Simulation summary

DFT-r2SCAN gives In4P3As (I-42m, No. 121) an a of 5.955 Å, a unit-cell parameter c of 11.91 Å, a ρ of 4.931 g/cc and a mean nearest-neighbour (NN) spacing of 2.567 Å.